First-principles data

Calculations on the band of the Si-O stretch of O bonded to two Si (mixed with the O-Si stretch of SiH3 bonded to O; one mode per cell) at the reacting site after the step O-H* + SiH3(NiPr2) → O-SiH3* + HNiPr2 on a-SiO₂ (4.1 OH/nm²) (1.5 nm² cell) with rev-vdW-DF2 (remark: one small patch, and a learned potential made the glass; the product may have lower forms) yield an average length of the stretching bonds of 1.622 Å.

Calculations on a regular C-C bond with added 2 F near the interface of SiO2 on the polar faces of 4H-SiC (model 4) (1.1 Å into the 4H-SiC from interface 1, the Si face, (0001), of 4H-SiC against SiO2) with DFT (r2SCAN) (remark: one site in one model; a metastable level in HSE06; the passivant doesn't stay bonded at the defect; the defect moves or rebonds away from this site; the same calculation in HSE06 missed its lab check) yield a Fermi level above the 4H-SiC VBM at which charge states 0 and -1 have equal formation energy of 1.51 eV and a Fermi level above the 4H-SiC VBM at which charge states -1 and -2 have equal formation energy of 1.22 eV.

With rev-vdW-DF2, we obtain for solid Ti(C10H18P3)2 (C10H18P3 has SMILES CC(C)(C)c1p[p-]c(C(C)(C)C)p1) (molecular crystal, space group C2221, 2 formula units per primitive cell, an ordered model of a disordered crystal) a calculated density of 1.349 g cm⁻³, a shortest unit-cell edge of 11.392 Å, an intermediate unit cell dimension of 13.768 Å and a longest lattice parameter of 16.019 Å.

Calculations on a Zn atom (neighbours O at 1.92, 1.98, 1.99 and 2.03 Å; H at 1.71 Å; nearest metal Zn at 2.92 Å; 1.71 Å from the defect) at interstitial H (charge 0; as H on metal; nearest metals Zn at 1.7 Å, In at 2.2 Å, Ga at 2.7 Å, Ga at 3.1 Å and Ga at 3.2 Å) in InGaZnO₄ in the amorphous phase with DFT (r2SCAN) (remark: a learned potential made the glass; the structure isn't a minimum in HSE06; the isotropic part lacks core polarization; this form is never the stable one in HSE06) yield an a_iso(⁶⁷Zn) of -67.1 MHz, a principal ⁶⁷Zn HFCC (smallest in magnitude) of -43.4 MHz, a principal ⁶⁷Zn hyperfine coupling constant of intermediate magnitude of -72.3 MHz and a principal ⁶⁷Zn HFCC (largest in magnitude) of -85.6 MHz.

With transition-state theory on HSE06-D3(BJ)//r2SCAN+rVV10, we obtain for GeCl4 adsorbed on 2×1-reconstructed Si(100) with both atoms of each dimer terminated by one Cl apiece (1.18 nm² cell) (remark: not checked against measurements) a log10 of the first-order rate constant for molecular desorption in s⁻¹ at 150 °C of 12.7.

With rev-vdW-DF2, we obtain for O* on Ir(211) a minimum adsorbate–surface O–Ir distance of 1.92 Å.

With r2SCAN+rVV10, we obtain for a substrate-free HfO₂ film with a thickness of 6 cation layers, cut parallel to the (010) plane of the polar Pca21 crystal (polar axis c, with 2 × (O replaced by 2 F) on each face per 26 Å² cell) (remark: not checked against measurements) a cation layer 1–2 spacing (surface layer = 1, avg. of both sides) of 2.542 Å, a cation layer 2–3 spacing (surface layer = 1, avg. of both sides) of 2.645 Å and a cation layer 3–4 spacing (surface layer = 1, avg. of both sides) of 2.374 Å.

With PBEsol ΔSCF on r2SCAN+rVV10 geometries, we obtain for a Si atom (bonded to 2 Cl, and to O and Ru of the surface) of intact adsorbed SiCl2 on Ru(0001), with a quarter layer of O in hcp hollows (2×2) (coverage 0.99 per nm²) (remark: not checked against measurements; a bond of the surface opens) a silicon 2p3/2 core-electron binding energy shift (ΔCEBE) from Si bonded to 2 Cl in gaseous SiCl₂, after addition of the work function of the surface without adsorbate of -3.12 eV.

With r2SCAN-D4//ωB97X-D3(BJ), we obtain for the gas-phase dissociative electron attachment e⁻ + Rh(thd) → Rh + thd⁻ (thd: 2,2,6,6-tetramethyl-3,5-heptanedionato) (remark: not checked against measurements; a ground state's spin is unsure; an atom's spin-orbit lowering may be too small) a thermochemical reaction threshold ΔE(0 K) of 0.67 eV.

With r2SCAN-D4//ωB97X-D3(BJ), we obtain for gas-phase formation of a rearranged NSi₂H₆⁺ ion via e⁻ + ZrCl₃(NSi₂H₆) → ZrCl₃ + NSi₂H₆⁺ + 2e⁻ (remark: not checked against measurements) a thermochemical reaction threshold ΔE(0 K) of 10.46 eV.

Calculations on polar orthorhombic (Pca21) Hf0.5Zr0.5O2 with Al on 6.25% of the cation sites, Ce on 3.12% of the cation sites and compensating vacancies on 1.56% of the O sites (stress-free, one quasi-random Zr15Hf14Al2CeO63 cell, uniform polarization reversal with the polar and spacer layers swapping roles) with HSE06 on r2SCAN+rVV10 geometries yield a calculated bandgap (at the transition state) of 3.57 eV.

With TASK, we obtain for interstitial H near the interface of pseudomorphic Si0.5Ge0.5 on Si(001) (4.2 Å into the Si0.5Ge0.5 from interface 1, bonded to 2 Si at charge +1, bonded to 1 Si at charge -1) (remark: one site in one model; the same calculation in HSE06 missed its lab check) an effective correlation energy U_eff at charge state 0 of -0.32 eV.

With LAK on r2SCAN geometries, we obtain for a Ga atom (neighbours O at 1.85, 1.88 and 1.91 Å; nearest metal Ga at 3.00 Å; 2.28 Å from the defect) with the most spin in its sphere at an O vacancy holding one H (charge 0; as H on metal; the missing O was bonded to 1 In, 1 Ga and 1 Zn; nearest metals In at 1.9 Å, Zn at 2.1 Å, Ga at 2.3 Å, In at 3.3 Å and In at 3.4 Å) in amorphous In-Ga-Zn oxide (In:Ga:Zn = 2:3:1) (remark: not checked against measurements; a learned potential made the glass; it may ionize in a larger cell; the isotropic part lacks core polarization; this form is never the stable one in HSE06) an a_iso for ⁶⁹Ga of 3603 MHz, a ⁶⁹Ga principal HFCC (smallest in magnitude) of 3516 MHz, an intermediate-magnitude ⁶⁹Ga A-tensor principal component of 3517 MHz and a largest-magnitude principal value of the ⁶⁹Ga hyperfine tensor of 3775 MHz.

Calculations on perovskite SrHfO₃ with 1 Hf replaced by Nb and 1 O by N in a supercell of 8 formula units (lowest arrangement found, stress-free, space group P1, pseudocubic axes a ≤ b ≤ c) with DFT (LDA) (remark: the same calculation in r2SCAN+rVV10 missed its lab check; the cell is polar, so this may be a frozen ferroelectric's response) yield a frequency of the soft mode polarized along a of 185 1/cm, a soft-mode frequency along the b axis of 193 1/cm, a wavenumber of the soft transverse optical phonon polarised along c of 193 1/cm, a Δε_soft/ε_ion along a of 0.24, a soft-mode share of the b-axis lattice permittivity of 0.23 and a soft-mode fraction of the ionic dielectric constant along c of 0.09.

Calculations on Fe at an interstitial site in MgO (#225) (charge +2, 4 unpaired electrons) with HSE06 (partly with r2SCAN force constants) + T-matrix (remark: not checked against measurements; the defect's scattering is probably a little low; a weak resonance can come from the cell's size; leaves out scattering by the defect's spin or reorientation) yield a resonant frequency of phonon–defect scattering of 1.7 THz.

With ωB97M-V//r2SCAN+rVV10, we obtain for an atomic Cl adsorbate on a bare monoclinic ZrO₂(001) slab (coverage 0.93 per nm²) (remark: not checked against measurements; the surface is metastable, as it has a lower form; a bond of the surface opens) an E_ad (negative values indicate attraction to the surface) of -2.07 eV and an adsorption energy with respect to 1/2 Cl₂(g) of -0.82 eV.

With DFT (r2SCAN), we obtain for the fcc Rh(111) / 7.1 S atoms per nm² / fcc Rh(111) junction (listed from the bottom up, close-packed rows parallel, the two leads twinned) (remark: an idealized interface) a Q_Bader/A of the S of -2.6 e/nm².

With a mean-field microkinetic model on optB88-vdW//rev-vdW-DF2 (worse than guessing on published processes), we obtain for thermal ALD of CuAl2 on Al-terminated θ-CuAl2(001) from Cu(hfac)(vtms), then Al(CH3)3 (doses: 10 Pa for 2 s then 100 Pa for 10 s, with 5 s purges, hfac: hexafluoroacetylacetonate, vtms: vinyltrimethylsilane, SiC5H12) (remark: this model missed its lab check; the model has no sink for the precursor's carbon, so any that stays limits growth; saturation is unsure, as dense layers rebuild the surface; the cycles deposit an excess of the co-reactant's metal, with solid C favoured; the co-reactant alone keeps depositing its own metal) a net Al growth per cycle at 400 °C of 2.8 atoms/nm² and a net Cu growth per cycle at 400 °C of 0.00 atoms/nm².

With r2SCAN-D4//ωB97X-D3(BJ), we obtain for an intermediate of the gas-phase ligand exchange WH2Cp2 + AlCl3 → WH2CpCl + AlCpCl2 (singlet, with both the old and the new bonds) (remark: not checked against measurements) an enthalpy relative to the separated reactants at 298 K of 16.6 kJ mol⁻¹.

With PBEsol on rescaled r2SCAN geometries, we obtain for a free-standing 1.56 nm diameter [111] nanowire of RuAl (Pm-3m) (74 atoms per repeat, as Al37Ru37) (remark: this method missed its lab check on elements' work functions) an electron work function of 4.74 eV.

Calculations on the gas-phase reaction TaCl5 + SiH4 → TaHCl4 + SiH3Cl with ωB97M-V//PBE0-D3(BJ) (remark: not checked against measurements) yield a ΔrH(298 K) of 30.4 kJ mol⁻¹, a reaction Gibbs free energy at 298 K and 1 bar of 22 kJ mol⁻¹, a reaction Gibbs free energy at 500 K and 1 bar of 16 kJ mol⁻¹ and a reaction Gibbs free energy at 700 K and 1 bar of 10 kJ mol⁻¹.

With HSE06 on r2SCAN geometries, we obtain for an O atom (bonded to 2 In, 1 Ga and 1 Zn; 3.42 Å from the defect) at an O vacancy holding one H (charge -1; as H on metal; the missing O was bonded to 2 In and 2 Zn; nearest metals Zn at 1.5 Å, In at 2.1 Å, In at 2.2 Å, Zn at 2.4 Å and In at 3.4 Å) in amorphous InGaZnO_x (In/Ga/Zn molar ratio 2/1/1) (remark: such values missed their lab check; a learned potential made the glass; it may ionize in a larger cell; metals trap two of the electrons, and in HSE06 such forms are almost never as stable as charge +1) a C_Q (e²qQ/h) of ¹⁷O of -3.86 MHz.

With PBE0-D3(BJ)//ωB97X-D3(BJ), we obtain for the gas-phase reaction Hf(CH3O)3Cp + Si(NH2)4 → Hf(NHSi(NH2)3)(CH3O)3 + CpH (second reactant: a molecular model of an amino group; surface modeled: silicon nitride) (remark: not checked against measurements; another of the model's groups binds in the highest saddle, which may lie too low) a Δ‡H at 298 K (singlet PES, referenced to separated reactants) of 43.1 kJ mol⁻¹.

With ωB97M-V//ωB97X-D3(BJ), we obtain for the gas-phase reaction WF6 + SiF(OH)(OSiH3)2 → W(OSiF(OSiH3)2)F5 + HF (second reactant: a molecular model of a silanol beside a fluoride; surface modeled: silica) (remark: not checked against measurements) a Δ‡H at 298 K (singlet PES, referenced to separated reactants) of 53.1 kJ mol⁻¹.